Calculated properties

Task: estimate the HSE result for stannite Cu2CdSiTe4 ((001) plane strained biaxially by +0.5%) (remark: without LO-TO splitting).
Answer: highest Γ-point phonon frequency 365 1/cm

Q: What does GGA-PBEsol give for La2InN (P63/mmc) (remark: without LO-TO splitting)?
A: The highest Γ-point phonon frequency is 327 1/cm.

Task: estimate the GGA-PBEsol result for MgSc3O (Pm-3m) (remark: without LO-TO splitting).
Answer: highest Γ-point phonon frequency 420 1/cm

Q: What does PET-MAD-S 1.6+D3(BJ) (machine-learned potential) give for KAsTe2 (R3m) (remark: without LO-TO splitting)?
A: The highest Γ-point phonon frequency is 190 1/cm.

Task: estimate the GGA-PBEsol result for Ba3BeN2O (P4/mmm) (remark: without LO-TO splitting).
Answer: highest Γ-point phonon frequency 1179 1/cm

Task: estimate the r²SCAN result for Sn2Cd3STe4 (R3m) (remark: without LO-TO splitting).
Answer: highest Γ-point phonon frequency 239 1/cm

Task: estimate the rVV10 result for AuAsSe (Cm) (on the lattice of AuAsTe) (remark: without LO-TO splitting).
Answer: highest Γ-point phonon frequency 217 1/cm

Task: estimate the GGA-PBEsol result for Ca3Ag2Cu (Cmmm) (remark: without LO-TO splitting).
Answer: highest Γ-point phonon frequency 185 1/cm